Simulation summary

r2SCAN meta-GGA predicts that PdScLu [C2/m] (species: H2 O2) has a negative of the reaction energy for H₂ uptake of 2.14 eV per molecule, a H₂ uptake by weight in the first reaction step of 0.31 %, a negative of the reaction energy for O₂ uptake of 12.79 eV per molecule and an O₂ uptake by weight in the first reaction step of 1.6 %. r2SCAN meta-GGA gives NiScEr [Pm] (species: H2 O2) a negative of the reaction energy for H₂ uptake of 2.33 eV per molecule, a H₂ uptake by weight in the first reaction step of 0.74 %, a negative of the reaction energy for O₂ uptake of 13.13 eV per molecule and an O₂ uptake by weight in the first reaction step of 8.9 %.